Relaxed structures from a DFT study of interstitial Al at the 90° Shockley partial in Si (Fd-3m)

They can include metastable forms and reference structures, such as a clean host or a free molecule. Learned potentials proposed many of the starting structures, and made any amorphous part.

The defect in the dipole's cell (AlSi576, charge +1), relaxed in r2SCAN:
577
Lattice="18.8433 -18.9121 -0.0004 21.0148 18.9121 -0.0003 0 0 15.3992" pbc="T T T"
Si 16.482 -12.981 0.034
Si 23.093 -12.995 0.046
Si 18.693 -12.199 0.034
Si 25.264 -12.16 0.042
Si 11.942 -9.839 0.024
Si 18.648 -9.84 -0.001
Si 7.477 -6.655 0.046
Si 9.706 -5.786 0.044
Si 30.782 3.402 0.039
Si 30.746 5.815 0.029
Si 32.977 6.677 0.035
Si 26.266 9.045 0.004
Si 21.791 9.843 0
Si 28.502 9.859 0.026
Si 15.173 12.173 0.018
Si 21.758 12.204 0.031
Si 17.352 12.993 0.023
Si 23.973 12.992 0.042
Si 21.02 -16.156 0.091
Si 16.595 -15.339 0.066
Si 9.693 -3.371 0.067
Si 31.826 -2.924 0.06
Si 5.07 -2.753 0.101
Si 38.02 -0.394 0.126
Si 35.797 0.421 0.141
Si 35.407 2.771 0.063
Si 8.654 2.897 0.13
Si 4.352 3.564 0.098
Si 17.26 15.343 0.062
Si 23.875 15.352 0.08
Si 19.436 16.154 0.073
Si 2.49 0.398 0.175
Si 4.745 -0.397 0.253
Si 31.508 -0.63 0.376
Si 9.091 0.619 0.534
Si 29.313 -0.638 1.373
Si 11.356 0.631 1.433
Si 15.73 -0.392 1.701
Si 19.865 -3.563 1.845
Si 26.43 -3.572 1.843
Si 13.143 -3.469 1.829
Si 28.655 -2.868 1.785
Si 22.095 -2.78 1.846
Si 15.44 -2.738 1.829
Si 22.36 -0.442 1.843
Si 17.989 0.397 1.772
Si 18.285 2.744 1.829
Si 11.779 2.912 1.79
Si 20.524 3.545 1.848
Si 13.991 3.603 1.811
Si 14.055 5.943 1.847
Si 15.307 -9.828 1.925
Si 21.953 -9.847 1.924
Si 28.525 -9.796 1.872
Si 17.534 -9.055 1.918
Si 24.15 -9.039 1.916
Si 30.731 -6.758 1.864
Si 17.55 -6.696 1.882
Si 24.165 -6.694 1.884
Si 19.779 -5.918 1.879
Si 26.375 -5.916 1.864
Si 13.088 -5.847 1.88
Si 24.68 0.308 1.906
Si 25.019 2.714 1.896
Si 27.345 3.497 1.867
Si 20.636 5.904 1.877
Si 27.388 5.904 1.908
Si 16.261 6.708 1.871
Si 22.872 6.689 1.893
Si 29.645 6.663 1.949
Si 9.693 6.8 1.866
Si 16.283 9.053 1.903
Si 22.905 9.054 1.92
Si 11.902 9.831 1.869
Si 25.136 9.839 1.929
Si 18.481 9.852 1.915
Si 18.445 12.206 1.949
Si 17.714 -16.144 2.006
Si 19.909 -15.352 2.009
Si 13.133 -12.987 1.961
Si 19.799 -12.996 1.967
Si 15.353 -12.194 1.954
Si 21.996 -12.202 1.964
Si 10.832 -9.009 1.952
Si 10.832 -6.61 1.957
Si 32.921 -5.976 1.951
Si 6.321 -5.89 1.977
Si 32.866 -3.644 2.006
Si 6.247 -3.517 2.014
Si 35.009 -2.768 1.991
Si 8.466 -2.65 2.028
Si 32.051 2.705 1.967
Si 5.448 2.765 2.034
Si 34.254 3.559 1.979
Si 7.575 3.659 2.042
Si 7.516 5.991 1.972
Si 29.628 9.057 1.95
Si 25.111 12.211 1.961
Si 20.644 12.998 1.961
Si 20.542 15.354 1.999
Si 22.739 16.147 2.012
Si 1.424 -0.404 2.097
Si 34.798 -0.403 2.077
Si 39.033 0.407 2.08
Al 27.227 0.856 2.072
Si 5.811 0.418 2.203
Si 32.6 0.383 2.155
Si 8.089 -0.313 2.392
Si 12.37 -0.303 3.427
Si 14.661 0.409 3.603
Si 29.377 0.373 3.575
Si 29.619 -3.685 3.749
Si 12.022 -2.645 3.746
Si 19.039 -0.404 3.711
Si 21.279 0.403 3.737
Si 14.998 2.753 3.727
Si 10.779 3.76 3.741
Si 18.634 -9.855 3.85
Si 25.23 -9.826 3.846
Si 20.845 -9.073 3.845
Si 14.193 -9.027 3.848
Si 27.428 -9.048 3.798
Si 14.203 -6.653 3.811
Si 20.854 -6.722 3.811
Si 27.423 -6.727 3.79
Si 29.634 -6.006 3.78
Si 16.453 -5.897 3.803
Si 23.063 -5.939 3.807
Si 23.118 -3.597 3.778
Si 16.538 -3.537 3.763
Si 25.33 -2.871 3.782
Si 18.794 -2.756 3.769
Si 21.603 2.747 3.771
Si 28.656 2.703 3.755
Si 17.221 3.541 3.756
Si 23.872 3.531 3.791
Si 17.327 5.897 3.791
Si 23.984 5.898 3.809
Si 10.785 6.065 3.779
Si 13.001 6.749 3.776
Si 19.544 6.695 3.805
Si 26.236 6.677 3.822
Si 13.002 9.071 3.791
Si 19.576 9.054 3.835
Si 15.2 9.842 3.833
Si 21.792 9.843 3.848
Si 21.02 -16.157 3.944
Si 16.578 -15.349 3.926
Si 16.469 -12.991 3.89
Si 23.092 -12.996 3.896
Si 18.681 -12.211 3.887
Si 25.264 -12.16 3.891
Si 11.96 -9.811 3.876
Si 7.479 -6.655 3.897
Si 9.708 -5.786 3.895
Si 9.695 -3.371 3.917
Si 31.747 -2.813 3.899
Si 35.384 2.764 3.931
Si 30.897 3.514 3.884
Si 4.352 3.564 3.949
Si 30.8 5.889 3.879
Si 33.016 6.719 3.887
Si 26.263 9.058 3.853
Si 28.503 9.859 3.878
Si 15.169 12.177 3.871
Si 21.759 12.204 3.881
Si 17.345 13.003 3.878
Si 23.974 12.991 3.891
Si 17.25 15.356 3.92
Si 23.877 15.351 3.931
Si 19.428 16.159 3.931
Si 5.072 -2.753 3.952
Si 25.735 -0.573 3.957
Si 31.534 -0.454 4.05
Si 37.966 -0.395 4.018
Si 2.493 0.398 4.029
Si 8.654 2.897 3.98
Si 4.748 -0.397 4.104
Si 35.712 0.407 4.058
Si 9.095 0.618 4.383
Si 27.946 -0.627 5.109
Si 11.361 0.63 5.283
Si 28.488 -2.878 5.605
Si 15.725 -0.395 5.558
Si 17.981 0.394 5.634
Si 11.781 2.912 5.64
Si 27.319 3.43 5.647
Si 28.523 -9.796 5.722
Si 30.729 -6.77 5.7
Si 17.548 -6.698 5.735
Si 24.118 -6.744 5.739
Si 26.324 -6.017 5.727
Si 13.084 -5.853 5.732
Si 19.776 -5.915 5.733
Si 26.34 -3.708 5.706
Si 19.863 -3.557 5.703
Si 13.141 -3.473 5.681
Si 22.091 -2.762 5.705
Si 15.438 -2.741 5.683
Si 22.296 -0.408 5.67
Si 24.51 0.391 5.695
Si 18.282 2.742 5.68
Si 24.983 2.715 5.692
Si 20.52 3.544 5.698
Si 13.994 3.601 5.66
Si 27.367 5.83 5.711
Si 14.057 5.941 5.696
Si 20.637 5.903 5.726
Si 16.263 6.706 5.72
Si 22.873 6.688 5.738
Si 9.692 6.8 5.716
Si 11.902 9.823 5.712
Si 13.116 -13.001 5.823
Si 19.791 -13.006 5.819
Si 15.34 -12.204 5.813
Si 21.986 -12.218 5.816
Si 21.934 -9.87 5.776
Si 15.301 -9.835 5.779
Si 17.53 -9.059 5.772
Si 24.126 -9.075 5.77
Si 10.823 -9.022 5.804
Si 10.828 -6.619 5.809
Si 6.322 -5.89 5.827
Si 32.9 -5.943 5.78
Si 32.832 -3.598 5.822
Si 34.98 -2.752 5.845
Si 7.515 5.991 5.822
Si 29.618 6.632 5.796
Si 29.618 9.036 5.803
Si 16.284 9.05 5.751
Si 22.906 9.053 5.768
Si 25.136 9.842 5.78
Si 18.482 9.852 5.763
Si 18.445 12.206 5.797
Si 25.112 12.213 5.812
Si 20.644 12.996 5.81
Si 20.541 15.353 5.849
Si 17.709 -16.149 5.86
Si 19.904 -15.359 5.861
Si 6.249 -3.517 5.864
Si 8.468 -2.65 5.878
Si 1.426 -0.407 5.947
Si 39.035 0.405 5.935
Si 32 2.702 5.862
Si 5.449 2.765 5.884
Si 34.221 3.541 5.853
Si 7.576 3.659 5.892
Si 22.739 16.144 5.863
Si 34.578 -0.41 5.976
Si 32.267 0.346 6.109
Si 5.815 0.418 6.053
Si 8.093 -0.313 6.242
Si 12.37 -0.303 7.28
Si 27.768 0.334 7.294
Si 29.594 -3.694 7.544
Si 14.659 0.409 7.46
Si 27.417 -6.753 7.648
Si 29.616 -6.014 7.594
Si 23.152 -3.56 7.634
Si 16.532 -3.544 7.617
Si 18.788 -2.759 7.626
Si 25.363 -2.776 7.612
Si 12.021 -2.645 7.598
Si 19.035 -0.406 7.576
Si 25.551 -0.414 7.607
Si 21.275 0.404 7.605
Si 28.369 2.639 7.601
Si 21.609 2.749 7.618
Si 14.998 2.753 7.579
Si 17.221 3.539 7.608
Si 23.881 3.533 7.623
Si 10.781 3.761 7.59
Si 17.329 5.895 7.64
Si 10.786 6.066 7.629
Si 13.003 6.749 7.625
Si 26.243 6.65 7.649
Si 13.002 9.072 7.638
Si 16.469 -12.992 7.742
Si 23.09 -13.001 7.747
Si 18.681 -12.209 7.739
Si 25.262 -12.167 7.743
Si 11.932 -9.852 7.728
Si 18.637 -9.851 7.702
Si 25.226 -9.836 7.699
Si 14.171 -9.052 7.699
Si 20.849 -9.064 7.697
Si 27.426 -9.068 7.658
Si 7.478 -6.659 7.747
Si 14.191 -6.671 7.663
Si 20.863 -6.708 7.665
Si 16.443 -5.907 7.656
Si 23.072 -5.913 7.66
Si 9.707 -5.789 7.746
Si 30.723 3.371 7.745
Si 30.72 5.79 7.736
Si 23.983 5.897 7.657
Si 19.545 6.694 7.654
Si 32.955 6.66 7.74
Si 26.267 9.038 7.691
Si 19.576 9.053 7.684
Si 21.793 9.841 7.697
Si 15.197 9.851 7.671
Si 28.5 9.854 7.727
Si 15.16 12.19 7.7
Si 21.76 12.202 7.729
Si 17.341 13.003 7.722
Si 23.975 12.99 7.742
Si 21.02 -16.16 7.793
Si 16.575 -15.351 7.778
Si 9.695 -3.373 7.768
Si 31.74 -2.864 7.765
Si 5.073 -2.754 7.801
Si 37.938 -0.4 7.845
Si 35.379 2.761 7.785
Si 8.656 2.898 7.83
Si 4.351 3.56 7.799
Si 17.24 15.356 7.762
Si 23.878 15.35 7.78
Si 19.421 16.156 7.775
Si 2.496 0.396 7.877
Si 35.67 0.398 7.879
Si 4.75 -0.398 7.953
Si 31.26 -0.588 8.111
Si 9.097 0.619 8.233
Si 28.991 -0.623 9.03
Si 11.361 0.632 9.134
Si 15.727 -0.395 9.415
Si 30.722 -6.76 9.533
Si 26.408 -3.599 9.53
Si 13.14 -3.475 9.532
Si 28.617 -2.895 9.475
Si 15.437 -2.741 9.536
Si 22.337 -0.399 9.532
Si 17.984 0.395 9.496
Si 24.57 0.405 9.548
Si 18.286 2.743 9.532
Si 11.782 2.913 9.491
Si 20.527 3.545 9.549
Si 27.263 3.483 9.539
Si 13.995 3.603 9.512
Si 14.057 5.943 9.546
Si 21.948 -9.853 9.626
Si 15.296 -9.842 9.628
Si 28.525 -9.804 9.577
Si 17.526 -9.061 9.622
Si 24.142 -9.048 9.619
Si 17.548 -6.699 9.586
Si 24.154 -6.706 9.585
Si 32.908 -5.974 9.632
Si 13.082 -5.856 9.583
Si 19.778 -5.911 9.585
Si 26.358 -5.936 9.562
Si 19.873 -3.553 9.555
Si 22.103 -2.751 9.557
Si 24.96 2.742 9.559
Si 20.638 5.903 9.577
Si 27.342 5.859 9.585
Si 16.264 6.708 9.566
Si 22.874 6.688 9.588
Si 9.694 6.794 9.569
Si 16.283 9.053 9.592
Si 22.906 9.051 9.618
Si 11.899 9.83 9.554
Si 25.14 9.829 9.624
Si 18.483 9.85 9.611
Si 18.444 12.205 9.642
Si 17.712 -16.147 9.706
Si 19.907 -15.355 9.709
Si 13.101 -13.017 9.667
Si 19.797 -13 9.668
Si 15.328 -12.211 9.659
Si 21.993 -12.206 9.666
Si 10.817 -9.027 9.654
Si 10.826 -6.623 9.659
Si 6.322 -5.892 9.676
Si 32.844 -3.644 9.672
Si 6.249 -3.52 9.713
Si 34.98 -2.761 9.691
Si 8.467 -2.652 9.727
Si 31.967 2.662 9.693
Si 5.451 2.763 9.733
Si 34.191 3.525 9.692
Si 7.577 3.658 9.742
Si 7.516 5.989 9.673
Si 29.601 6.626 9.65
Si 29.614 9.031 9.653
Si 25.114 12.203 9.659
Si 20.644 12.993 9.657
Si 20.541 15.35 9.693
Si 22.738 16.143 9.709
Si 1.417 -0.408 9.786
Si 34.613 -0.414 9.829
Si 39.021 0.403 9.764
Si 5.82 0.417 9.9
Si 32.326 0.316 9.965
Si 8.095 -0.314 10.09
Si 12.368 -0.303 11.131
Si 28.037 0.314 11.089
Si 14.658 0.411 11.312
Si 29.648 -3.737 11.417
Si 12.019 -2.645 11.447
Si 19.057 -0.404 11.432
Si 25.749 -0.409 11.381
Si 28.409 2.647 11.44
Si 15 2.755 11.43
Si 10.78 3.759 11.442
Si 18.642 -9.846 11.55
Si 25.23 -9.828 11.547
Si 20.856 -9.055 11.545
Si 14.173 -9.049 11.548
Si 27.425 -9.049 11.502
Si 14.194 -6.669 11.512
Si 20.879 -6.697 11.511
Si 27.422 -6.728 11.488
Si 29.638 -6.043 11.462
Si 16.446 -5.905 11.506
Si 23.093 -5.895 11.506
Si 16.537 -3.542 11.467
Si 23.189 -3.54 11.475
Si 18.796 -2.756 11.476
Si 25.411 -2.75 11.454
Si 21.307 0.405 11.463
Si 21.605 2.753 11.478
Si 17.225 3.543 11.459
Si 23.868 3.544 11.487
Si 17.329 5.9 11.49
Si 23.977 5.904 11.518
Si 10.787 6.063 11.482
Si 19.549 6.692 11.507
Si 26.232 6.667 11.519
Si 13 6.754 11.473
Si 12.999 9.078 11.484
Si 19.577 9.051 11.534
Si 15.202 9.836 11.521
Si 15.171 12.167 11.55
Si 21.025 -16.157 11.639
Si 16.573 -15.349 11.62
Si 16.469 -12.99 11.587
Si 23.095 -12.996 11.595
Si 18.683 -12.205 11.585
Si 25.265 -12.161 11.592
Si 11.935 -9.849 11.576
Si 7.477 -6.659 11.597
Si 9.705 -5.789 11.595
Si 9.693 -3.373 11.617
Si 31.788 -2.899 11.623
Si 5.072 -2.755 11.648
Si 35.376 2.758 11.622
Si 30.74 3.381 11.589
Si 4.355 3.564 11.647
Si 30.73 5.796 11.582
Si 32.96 6.665 11.587
Si 26.262 9.048 11.553
Si 21.796 9.834 11.55
Si 28.499 9.854 11.577
Si 21.761 12.197 11.579
Si 17.345 12.998 11.57
Si 23.976 12.984 11.588
Si 23.878 15.346 11.626
Si 17.249 15.35 11.606
Si 19.427 16.155 11.621
Si 37.962 -0.398 11.694
Si 2.501 0.398 11.713
Si 35.706 0.4 11.724
Si 8.655 2.897 11.68
Si 4.752 -0.398 11.795
Si 31.364 -0.615 11.967
Si 9.092 0.618 12.084
Si 29.121 -0.619 12.915
Si 11.356 0.631 12.984
Si 28.655 -2.884 13.324
Si 15.731 -0.394 13.263
Si 17.992 0.396 13.343
Si 11.781 2.911 13.341
Si 28.524 -9.794 13.423
Si 30.736 -6.774 13.401
Si 17.557 -6.692 13.433
Si 24.166 -6.694 13.433
Si 13.082 -5.853 13.431
Si 19.79 -5.905 13.431
Si 26.371 -5.92 13.413
Si 26.439 -3.579 13.38
Si 13.139 -3.473 13.38
Si 19.891 -3.546 13.4
Si 15.436 -2.74 13.382
Si 22.129 -2.744 13.398
Si 22.428 -0.397 13.365
Si 24.702 0.399 13.354
Si 18.287 2.744 13.386
Si 24.986 2.741 13.403
Si 20.529 3.542 13.409
Si 27.286 3.47 13.383
Si 13.992 3.608 13.36
Si 14.054 5.949 13.396
Si 20.639 5.901 13.435
Si 27.357 5.853 13.437
Si 16.263 6.71 13.418
Si 9.692 6.801 13.417
Si 16.283 9.053 13.448
Si 11.904 9.821 13.413
Si 17.721 -16.143 13.547
Si 13.112 -13.009 13.513
Si 19.803 -12.994 13.514
Si 15.337 -12.205 13.506
Si 21.998 -12.2 13.513
Si 15.303 -9.836 13.475
Si 21.954 -9.846 13.473
Si 17.533 -9.055 13.469
Si 10.82 -9.023 13.502
Si 24.149 -9.039 13.467
Si 10.826 -6.62 13.507
Si 32.927 -5.997 13.484
Si 6.32 -5.89 13.526
Si 32.886 -3.674 13.522
Si 35.009 -2.766 13.543
Si 31.989 2.668 13.534
Si 34.21 3.533 13.537
Si 7.516 5.991 13.523
Si 29.611 6.631 13.497
Si 22.878 6.677 13.456
Si 22.907 9.046 13.478
Si 29.617 9.035 13.501
Si 18.483 9.849 13.46
Si 25.137 9.835 13.483
Si 18.446 12.203 13.491
Si 25.111 12.208 13.513
Si 20.646 12.993 13.505
Si 20.543 15.349 13.54
Si 19.914 -15.349 13.554
Si 6.246 -3.518 13.563
Si 8.465 -2.65 13.577
Si 1.442 -0.406 13.627
Si 39.062 0.411 13.599
Si 5.448 2.764 13.583
Si 7.575 3.659 13.592
Si 22.741 16.143 13.556
Si 34.674 -0.413 13.677
Si 32.405 0.329 13.798
Si 5.809 0.417 13.751
Si 8.088 -0.313 13.941
Si 12.365 -0.303 14.977
Si 28.121 0.306 14.985
Si 14.653 0.412 15.155
Si 27.428 -6.723 15.339
Si 29.644 -6.033 15.319
Si 29.664 -3.723 15.275
Si 16.538 -3.539 15.31
Si 23.192 -3.538 15.325
Si 18.798 -2.756 15.316
Si 25.421 -2.755 15.309
Si 12.019 -2.644 15.296
Si 19.082 -0.406 15.269
Si 25.793 -0.413 15.278
Si 21.349 0.393 15.291
Si 21.622 2.74 15.332
Si 28.446 2.666 15.302
Si 14.995 2.756 15.277
Si 17.218 3.544 15.308
Si 10.779 3.761 15.29
Si 17.326 5.901 15.341
Si 10.786 6.066 15.329
Si 13.001 6.754 15.327
Si 13.001 9.077 15.344
Si 25.232 -9.826 15.395
Si 20.861 -9.051 15.393
Si 14.179 -9.043 15.395
Si 27.427 -9.045 15.351
Si 14.197 -6.664 15.359
Si 20.882 -6.695 15.36
Si 16.449 -5.902 15.351
Si 23.098 -5.894 15.354
Si 23.898 3.502 15.35
Si 23.994 5.878 15.382
Si 19.542 6.698 15.356
Si 26.246 6.658 15.372
Si 19.574 9.056 15.385
Si 15.202 9.84 15.38
